rhombohedral NaBrF2 [R-3m, no. 166] by DFT-PBEsol -> harmonic mean of the directional hole effective masses 1.289 m0
VFe3 [Pm-3m] by DFT-r2SCAN (remark: doubtful) -> formation energy 0.05 eV per atom
Rb2SnClBr5 [I4mm] by PET-OMAD-S (machine-learned potential) -> volume per atom 32.7 Å³ per atom
orthorhombic cesium indium zinc selenide CsInZnSe2 [Cmme, no. 67] by DFT-HSE06 (remark: doubtful) -> me* 0.12 m0
Lu6ZnIn2 [P-62m] by DFT-r2SCAN -> formation energy -0.34 eV per atom
orthorhombic ordered Ga0.25Al0.75P [Amm2, no. 38] by MVS (remark: doubtful) -> me* 0.35 m0
orthorhombic Au3TeF8 [C222, no. 21] by r2SCAN-L (remark: doubtful: it includes the strain energy of another functional's geometry) -> formation energy -1.10 eV per atom
beta-silver gallium oxide, +0.5% (100) biaxial strain by TM (remark: doubtful) -> harmonic mean of the directional hole effective masses 4.644 m0
hexagonal zinc selenide [P63/mmc, no. 194] by DFT-PBEsol -> ρ_calc 6.466 g/cm3, average nearest-neighbour interatomic distance 2.647 Å, length of lattice vector a 3.754 Å, lattice parameter c 6.075 Å, mean bond length between the Zn site and its 6 nearest neighbours 2.647 Å; vs measured: ZnSe (F-43m): density = 5.26 g/cm³ (theoretical density)
orthorhombic Ag-Cd compound Ag7Cd [Fmmm, no. 69] by DFT-HSE06 -> density of states within about 0.2 eV of the Fermi energy 0.239 states/eV per atom
orthorhombic ruthenium aluminum boride Ru3Al2B2 [Cmmm, no. 65] by optB88-vdW -> volume per atom 11.4 Å³ per atom
orthorhombic RuNi3Ge2Si2 [Amm2, no. 38], uniaxial strain ∥ [010]: +1% by DFT-r2SCAN -> volume per atom 12.6 Å³ per atom
ZrSnPt3Se10 [P3m1], +0.8% biaxial strain in the (0001) plane by HSE06+D3(BJ) -> density of states within about 0.4 eV of the Fermi energy 0.098 states/eV per atom, strain energy 1.586 meV atom⁻¹, average in-plane stress (σxx + σyy)/2 (tensile > 0) 1.487 GPa
ruthenium by DFT (LDA) (remark: doubtful) -> ⟨vF⟩ 6.473 10⁵ m/s
tetragonal yttrium scandium silicide YScSi [I4/mmm, no. 139] by DFT-PBEsol -> volume per atom 22.1 Å³ per atom
orthorhombic CoSbTe [Pmn21, no. 31], fixed IrSbTe cell by DFT-r2SCAN -> R at 589 nm 55.31 %, index of refraction at 589 nm 4.697, optical constant k at λ = 589 nm 3.096, index of refraction at 193 nm 1.284, optical constant k at λ = 193 nm 1.923
triclinic strontium lanthanum ruthenium oxide Sr2LaRuO6 [P-1, no. 2] by HLE17 (remark: doubtful: the run may have ended in a false, metastable or unconverged electronic or spin state) -> net spin moment 0.14 μB per atom
Zr2SnSSe5 [Cm], +0.8% biaxial strain in the (001) plane by rev-vdW-DF2 -> strain energy 1.046 meV atom⁻¹, average in-plane stress (σxx + σyy)/2 (tensile > 0) 0.872 GPa
monoclinic Ta-W compound TaW7 [C2/m, no. 12], uniaxial strain ∥ [100]: +0.8% by DFT-HSE06 -> density of states within about 0.2 eV of the Fermi energy 0.275 states/eV per atom, strain energy 1.156 meV atom⁻¹, stress along the uniaxial loading direction (positive for tension) 2.465 GPa
triclinic ordered Hf2.5Zr0.5Se4 [P1, no. 1], uniaxial strain ∥ [001]: +0.5% by DFT-PBEsol -> calculated VBM–CBM gap 0.00 eV
Li2CaAsP [Fmm2], Fmm2 order by WC (remark: doubtful: it includes the strain energy of another functional's geometry) -> formation energy -0.86 eV per atom
trigonal titanium palladium oxide TiPd2O6 [P-31m, no. 162], fixed ZrPd2O6 cell by vdW-DF -> elastic tensor component C33 163.9 GPa, elastic tensor component C44 89.06 GPa, Poisson's ratio (Voigt–Reuss–Hill average) 0.239, speed of sound (longitudinal, polycrystalline) 6.412 km/s, S-wave velocity of the polycrystalline material 3.756 km/s, Debye temperature from elastic constants 542.0 K
orthorhombic Hf3GeO [Cmcm, no. 63], uniaxial strain ∥ [100]: -2.4% by DFT-r2SCAN -> R at 589 nm 49.18 %, index of refraction at 589 nm 3.112, optical constant k at λ = 589 nm 2.755, index of refraction at 193 nm 1.876, optical constant k at λ = 193 nm 1.842
tetragonal yttrium platinum phosphide Y2Pt5P2 [P4/mmm, no. 123] by DFT-PBEsol -> G_VRH 45.27 GPa, VRH Young's modulus 125.0 GPa, elastic tensor component C11 223.2 GPa, elastic tensor component C12 129.3 GPa, elastic tensor component C13 154.6 GPa, elastic tensor component C33 259.5 GPa